DFT results

Task: estimate the r2SCAN+rVV10//rev-vdW-DF2 result for the reaction HI* → H* + I* on Ru(0001) precovered with 3.1 Me-amd per nm² (1.59 nm² cell, Me-amd: N,N'-dimethylacetamidinate) (remark: the same calculation in rev-vdW-DF2 missed its lab check on clean surfaces' barriers; the clean surface's value is doubtful; the saddle is mainly another motion than the bond's breaking; it binds differently on the clean surface; the clean surface's cell may differ in width).
Answer: coverage-induced shift of the transition-state energy from its clean-surface value, both relative to the gas phase 0.61 eV